CsZnGaAs2 (space group C2/m) was studied in r2SCAN+rVV10, where its electron occupation of the 5p subshell per cesium atom equals 5.9, its barycentre of the filled part of the Cs 5p band referenced to the valence band edge E_v equals -9.43 eV, its electron occupation of the 3d subshell per zinc atom equals 10, its barycentre of the filled part of the Zn 3d band referenced to the valence band edge E_v equals -7.31 eV, its electron occupation of the 4s subshell per gallium atom equals 1.1 and its barycentre of the filled part of the Ga 4s band referenced to the valence band edge E_v equals -7.13 eV. CoPt2Te6 (space group C2/m) was studied in r2SCAN+rVV10, where its electron occupation of the 5p subshell per tellurium atom equals 4.1 and its DOS-weighted average of E − E_F over occupied Te 5p states equals -3.30 eV. NiSbS (nickel antimonide sulfide) (space group P21/c) was studied in DFT-r2SCAN, where its electron occupation of the 3d subshell per nickel atom equals 8.8, its DOS-weighted average of E − E_F over occupied Ni 3d states equals -2.54 eV, its electron occupation of the 5s subshell per antimony atom equals 1.8, its DOS-weighted average of E − E_F over occupied Sb 5s states equals -9.64 eV, its electron occupation of the 5p subshell per antimony atom equals 3.1 and its DOS-weighted average of E − E_F over occupied Sb 5p states equals -4.08 eV. Within DFT-r2SCAN, CuTiVS4 (space group Pmma) is found to have an electron occupation of the 3p subshell per sulfur atom of 4.7 and a DOS-weighted average of E − E_F over occupied S 3p states of -3.83 eV. ScInO3 (space group Pnma) was studied in DFT-r2SCAN, where its electron occupation of the 2p subshell per oxygen atom equals 5.0 and its barycentre of the filled part of the O 2p band referenced to the valence band edge E_v equals -1.93 eV. Cu6GaSn (space group P-6m2) was studied in DFT-r2SCAN, where its electron occupation of the 3d subshell per copper atom equals 9.8, its DOS-weighted average of E − E_F over occupied Cu 3d states equals -3.34 eV, its electron occupation of the 4s subshell per gallium atom equals 1.4, its DOS-weighted average of E − E_F over occupied Ga 4s states equals -6.86 eV, its electron occupation of the 4p subshell per gallium atom equals 2.8 and its DOS-weighted average of E − E_F over occupied Ga 4p states equals -3.75 eV. Sr11Bi10 (space group I4/mmm) was studied in r2SCAN+rVV10, where its electron occupation of the 6s subshell per bismuth atom equals 1.8, its DOS-weighted average of E − E_F over occupied Bi 6s states equals -10.28 eV, its electron occupation of the 6p subshell per bismuth atom equals 4.4 and its DOS-weighted average of E − E_F over occupied Bi 6p states equals -1.74 eV. V2Mn (space group Cmcm) was studied in DFT-r2SCAN, where its electron occupation of the 3d subshell per vanadium atom equals 4.0, its DOS-weighted average of E − E_F over occupied V 3d states equals -1.79 eV, its electron occupation of the 3d subshell per manganese atom equals 5.9 and its DOS-weighted average of E − E_F over occupied Mn 3d states equals -2.23 eV. Ta3Rh2Ir (space group P4/mmm) was studied in DFT-r2SCAN, where its electron occupation of the 5d subshell per tantalum atom equals 3.9, its DOS-weighted average of E − E_F over occupied Ta 5d states equals -2.75 eV, its electron occupation of the 4d subshell per rhodium atom equals 8.2, its DOS-weighted average of E − E_F over occupied Rh 4d states equals -3.14 eV, its electron occupation of the 5d subshell per iridium atom equals 7.9 and its DOS-weighted average of E − E_F over occupied Ir 5d states equals -3.49 eV. YRh2IrGa4 (space group R-3m) was studied in DFT-r2SCAN, where its electron occupation of the 4d subshell per yttrium atom equals 2.1, its DOS-weighted average of E − E_F over occupied Y 4d states equals -2.14 eV, its electron occupation of the 4d subshell per rhodium atom equals 8.4, its DOS-weighted average of E − E_F over occupied Rh 4d states equals -2.72 eV, its electron occupation of the 5d subshell per iridium atom equals 8.1 and its DOS-weighted average of E − E_F over occupied Ir 5d states equals -3.31 eV. Within DFT-r2SCAN, LaMgSi3 (space group Cmcm) is found to have an electron occupation of the 5d subshell per lanthanum atom of 2.4, a DOS-weighted average of E − E_F over occupied La 5d states of -2.82 eV, an electron occupation of the 4f subshell per lanthanum atom of 0.2, a DOS-weighted average of E − E_F over occupied La 4f states of -1.39 eV, an electron occupation of the 3p subshell per silicon atom of 3.0 and a DOS-weighted average of E − E_F over occupied Si 3p states of -3.87 eV. Y6CP2 (space group P21/c) was studied in DFT-r2SCAN, where its electron occupation of the 4d subshell per yttrium atom equals 2.0, its electron occupation of the 2p subshell per carbon atom equals 3.3, its DOS-weighted average of E − E_F over occupied C 2p states equals -2.28 eV, its electron occupation of the 3p subshell per phosphorus atom equals 3.9 and its DOS-weighted average of E − E_F over occupied P 3p states equals -3.44 eV. Within r2SCAN+rVV10, Fr5CuO2Se (space group P4/mmm) is found to have an electron occupation of the 3d subshell per copper atom of 9.5, a barycentre of the filled part of the Cu 3d band referenced to the valence band edge E_v of -1.99 eV, an electron occupation of the 2p subshell per oxygen atom of 5.3, a barycentre of the filled part of the O 2p band referenced to the valence band edge E_v of -2.27 eV, an electron occupation of the 4p subshell per selenium atom of 5.3 and a barycentre of the filled part of the Se 4p band referenced to the valence band edge E_v of -1.56 eV. ordered Zr0.5Ti1.5Sb (space group Pmc21) was studied in DFT-r2SCAN, where its electron occupation of the 5p subshell per antimony atom equals 3.7 and its DOS-weighted average of E − E_F over occupied Sb 5p states equals -3.96 eV. Cu5Sn2Te7 (space group C2) was studied in r2SCAN+rVV10, where its electron occupation of the 3d subshell per copper atom equals 9.8, its DOS-weighted average of E − E_F over occupied Cu 3d states equals -2.50 eV, its electron occupation of the 5s subshell per tin atom equals 1.5, its DOS-weighted average of E − E_F over occupied Sn 5s states equals -8.09 eV, its electron occupation of the 5p subshell per tin atom equals 2.2 and its electron occupation of the 5s subshell per tellurium atom equals 1.8. C11H16O5 (space group P-1) was studied in r2SCAN+rVV10, where its electron occupation of the 2p subshell per carbon atom equals 2.7, its barycentre of the filled part of the C 2p band referenced to the valence band edge E_v equals -4.88 eV, its electron occupation of the 1s subshell per hydrogen atom equals 0.7, its barycentre of the filled part of the H 1s band referenced to the valence band edge E_v equals -5.16 eV, its electron occupation of the 2p subshell per oxygen atom equals 4.6 and its barycentre of the filled part of the O 2p band referenced to the valence band edge E_v equals -4.24 eV.